* cubic Y2O3, O_i, charge -1, spin 1/2, about C1 symmetry, nucleus: Y with 7 O at 2.29 to 2.40 Å, 2.36 Å from the atom with the most spin: DD-PBE0 on HSE06 geometries (remark: this charge is never the stable one; the isotropic part lacks core polarization) isotropic ⁸⁹Y hyperfine coupling a 3.03 MHz, axial ⁸⁹Y hyperfine coupling b (A∥ = a + 2b) -0.41 MHz